DFT results

[ωB97M-V//r2SCAN+rVV10] HCOOH on dehydrated amorphous SiO2 with strained, exposed Si and 1.4 free OH/nm², coverage 0.69 per nm², reacted: split into CHO2 (on Si) and H (on O), 1 O-H bond opened (remark: the same calculation in r2SCAN+rVV10 missed its lab check; one small patch, and a learned potential made the glass; the surface is metastable, as it has a lower form; other products may be lower): reactive adsorption energy relative to the gas-phase molecule (negative = exothermic) = -2.79 eV